Na₃CoO₃ (P1̄, #2) by r2SCAN => total magnetic moment per atom 0.0 μB per atom
MgZn3O4 (Cm) by B3LYP (remark: without LO-TO splitting) => maximum zone-center phonon frequency (no LO-TO splitting) 545 cm⁻¹
MgZnSiTe₄ (I4̄, #82) by r2SCAN => volume 31 Å3/atom
spinel CoCr₂O₄ by r2SCAN => thermal-conductivity-weighted median phonon mean free path at 300 K from r2SCAN BTE calculations 192.0 nm, 4ph scattering rate Γ_4ph normalised by the total rate for heat-carrying modes at 300 K (BTE with r2SCAN force constants) 3.6 %
CaB₄O₇ (Pmn2₁, #31), temperature: 300, mass of: Ca, mass: 87.6 by Boltzmann equation in r²SCAN, with Ca's mass set to 87.6 => share of κ_lat due to interband phonon tunnelling at 300 K (r2SCAN, Boltzmann equation, mass substitution on one element) 5.88 %, Γ_4ph/Γ_total of heat-carrying phonons at 300 K (r2SCAN, BTE, mass of one element changed) 5.3 %, Λ_50 at 300 K (phonon BTE, r2SCAN, mass of one element changed) 7.9 nm, r2SCAN phonon thermal conductivity in the a direction at 300 K from Boltzmann transport theory with one element's mass artificially altered 5.71 W/m-K, κ_L along b at 300 K (r2SCAN, phonon BTE, modified mass for one element) 9.17 W/m-K, r²SCAN Boltzmann transport lattice thermal conductivity κ_lat along c at 300 K with an artificial mass for one element 8.85 W/m-K
CuMn₄GaS₈ (F4̄3m, #216) by r2SCAN => highest magnetic moment on any atom 3.83 Bohr magnetons, μ_0M 0.73 T, spin polarization ratio at the Fermi energy (absolute value) 96 %, E(lowest non-FM order) − E(FM) 22 meV per magnetic atom
Rh₄SnSb (Cmcm, #63) by r2SCAN => volume 16 Å3/atom
Y₂MgGa₂ (P4/mbm, #127) by anisotropic Eliashberg theory in r²SCAN => T_c (anisotropic Eliashberg, r2SCAN, any SOC correction included) 0.3 K
NaScO₂ (R3̄m, #166) by r2SCAN => ΔH_f -2.8 eV atom⁻¹
Ni3RhAl4 (P4/mmm) by r2SCAN => total magnetic moment per atom 0.0 μB per atom
MnNb₃S₆ (P6₃22, #182) by r2SCAN => density 4.73 g cm⁻³, E_hull (compound itself excluded from the hull) -17 meV atom⁻¹, E_coh per atom 5.35 eV atom⁻¹, total DOS at the Fermi energy 0.33 per eV per atom [experiment: density 4.78 g/cm³ (X-ray)]
aragonite-type EuCO₃ by r2SCAN => volume 13 Å3/atom
PrThPd₆ (Fm3̄m, #225) by r2SCAN => variation of reflectance R with polarisation at 633 nm 0 points, ⟨ε_2^inter⟩ (λ = 800–2500 nm) 0.499, volume-normalized absorption cross-section of a small spherical particle in water, averaged over λ = 700–1350 nm 2.2 μm² per μm³, volume-normalized absorption cross-section of a small spherical particle in water, averaged over λ = 400–700 nm 7.6 μm² per μm³
TaRhP (Pnma, #62) by the RPA on the rivals' mixture (on r²SCAN's orbitals) => ΔE_RPA relative to the competing phase mixture 23 meV atom⁻¹
Ag₂CdGeTe₄ (I4̄, #82) by HSE06 => minimum vertical separation between the two lowest conduction bands near the CBM (HSE06, up to 5 eV) 1.65 eV
Mg₂ZnO₃ (Immm, #71), temperature: 300 by r2SCAN => max. principal κ_L (300 K, BTE, r2SCAN) 19.37 W/m-K, isotopically pure average lattice thermal conductivity at 300 K (r2SCAN, BTE) 17.61 W/m-K, 4ph scattering rate Γ_4ph normalised by the total rate for heat-carrying modes at 300 K (BTE with r2SCAN force constants) 9.9 %, thermal-conductivity-weighted median phonon mean free path at 300 K from r2SCAN BTE calculations 198.2 nm, BTE-calculated LTC along the a axis at 300 K using r2SCAN 19.37 W/m-K, b-axis κ_l at T = 300 K obtained by solving the BTE with the r²SCAN functional 15.65 W/m-K